Compound & Space group & System & Functional & Remark & Result \\
\hline
amorphous In-Ga-Zn oxide (In:Ga:Zn = 5:1:6) & - & O atom (bonded to 1 In and 3 Zn; 2.51 Å from the defect) at an O vacancy holding one H (charge -1; as H on metal; the missing O was bonded to 2 In and 2 Zn; nearest metals In at 1.6 Å, In at 1.9 Å, In at 2.5 Å, Zn at 2.5 Å and Zn at 2.8 Å) & DFT-r2SCAN & such values missed their lab check; a learned potential made the glass; it may ionize in a larger cell; metals trap two of the electrons, and in HSE06 such forms are almost never as stable as charge +1; includes a lasting rearrangement of the glass & quadrupole coupling C_Q of ¹⁷O 2.30 MHz; field-gradient asymmetry η 0.78 \\
clean In2O3(111), bixbyite (D5_3) structure & - & reaction InCl3* + THF(g) → InCl3(THF)* at a top In atom (originally bonded to 5 O), 1.78 nm² supercell & HSE06-D3(BJ)//r2SCAN+rVV10 & not checked against measurements; a state may be metastable; the last uptake includes an O atom's return to its site & reaction energy of the ligand's uptake -0.84 eV \\
SiO2 & P3_121 & brittle cleavage parallel to the (0001) crystallographic plane, α-quartz structure, cut between atomic planes 0.54 Å apart, with O outermost on both sides, reconstructed in a cell of 4.91 × 8.51 Å & r2SCAN+rVV10 on r2SCAN geometries & not checked against measurements; may depend on the slab's thickness; the slab may have begun to change phase, so it may depend on the thickness & relaxed work of separation (both faces together, for the lowest structure found in r2SCAN) 1.381 J/m² \\
gaseous cyclo[C(CO)CHCHCHCH] & - & - & PBE0-D3(BJ) & - & dipole moment 0.07 D; HOMO energy -6.46 eV; computed HOMO-LUMO gap 4.95 eV; zero-point energy 211.0 kJ/mol; standard entropy at 298 K 311 J/(mol K) \\
a shorted capacitor of tetragonal (P4mm) BaTiO3 (001) between Au(001) electrodes & - & 16 cation planes thick, ending in TiO2 below and BaO above, fcc Au strained to fit the film, abrupt single-domain model & r2SCAN+rVV10 & not checked against measurements & lower principal strain of the electrode to fit the film (positive if tensile) -3.6 %; higher principal strain of the electrode to fit the film (positive if tensile) -3.6 % \\
Ne + Xe system (two neutral atoms in free space) & - & lowest electronic state found, unrestricted calculation & scalar-relativistic r2SCAN & - & net number of unpaired spins (1.1 Å apart) 0.00; net number of unpaired spins (1.2 Å apart) 0.00; net number of unpaired spins (1.3 Å apart) 0.00; net number of unpaired spins (1.4 Å apart) 0.00; net number of unpaired spins (1.5 Å apart) 0.00; net number of unpaired spins (1.6 Å apart) 0.00 \\
the reaction SiN* → N* + Si* on Ir(111) & - & - & optB88-vdW//rev-vdW-DF2 & the same calculation in rev-vdW-DF2 missed its lab check & activation barrier from the adsorbed reactant 0.22 eV \\
splitting of the germanium–hydrogen bond of Ge(SiH3)2F–H (a cluster mimicking SiGe) by solvent water & - & 3 additional explicit water molecules, pure water, associative mechanism & PBE0-D3(BJ)/SMD//B3LYP-D4 & this method missed its lab check; ωB97M-V's barriers for Ge and SiGe are far above those from measured etch rates & Gibbs energy barrier at 25 °C (largest rise from the reactants or any minimum reached first) 121.9 kJ/mol; log10 of the Eyring rate per bond in s⁻¹ (25 °C, in pure water) -8.6 \\
Re3As7 & Im-3m & structure optimized with r2SCAN & PBEsol + Boltzmann transport with a constant mean free path & the same calculation in r2SCAN missed its lab check; the mean Hall coefficient's sign depends on the scattering that is assumed & apparent carrier density from the size of the mean Hall coefficient at 295 K 5.31 ×10²² cm⁻³; Hall mobility at 295 K per nm of mean free path 0.427 cm²/(V s) \\
the gas-phase protolysis Rh(acac)3 + CH3OH → Rh(CH3O)(acac)2 + Hacac & - & Hacac: acetylacetone (enol), acac: acetylacetonate & transition-state theory with Eckart tunneling on PW6B95-D3(BJ)//ωB97X-D3(BJ) & the same calculation in ωB97M-V missed its lab check on rates; in ωB97M-V at 300 °C it's limited by the products' separation, so only an upper bound; a second search found a slower path, over a saddle & log10 of the rate constant in cm³ molecule⁻¹ s⁻¹ (100 °C, high-pressure limit) -26.9; log10 of the rate constant in cm³ molecule⁻¹ s⁻¹ (200 °C, high-pressure limit) -22.8; log10 of the rate constant in cm³ molecule⁻¹ s⁻¹ (300 °C, high-pressure limit) -20.9; log10 of the rate constant in cm³ molecule⁻¹ s⁻¹ (400 °C, high-pressure limit) -19.7 \\
thermal ALD of MoSi2 on Si-terminated tetragonal MoSi2(112) from Mo(CO)6, then Si2H6 & - & doses: 10 Pa for 2 s then 100 Pa for 10 s, with 5 s purges & a mean-field microkinetic model on r2SCAN+rVV10//rev-vdW-DF2 (worse than guessing on published processes) & this model missed its lab check; the model has no sink for the precursor's carbon, so any that stays limits growth; saturation is unsure, as dense layers rebuild the surface; no growth of MoSi2; that may be false, as this functional puts deposition too far uphill & net Mo growth per cycle (100 °C) 0.00 atoms/nm²; net Si growth per cycle (100 °C) 0.00 atoms/nm²; net Mo growth per cycle (200 °C) 0.00 atoms/nm²; net Si growth per cycle (200 °C) 0.00 atoms/nm²; net Mo growth per cycle (400 °C) 0.0083 atoms/nm²; net Si growth per cycle (400 °C) 0.017 atoms/nm² \\
gas-phase ion-pair formation e⁻ + ZnEtCl → ZnCl⁻ + C2H5⁺ + e⁻ & - & - & PBE0-D3(BJ)//ωB97X-D3(BJ) & not checked against measurements & thermochemical threshold energy at 0 K 8.92 eV \\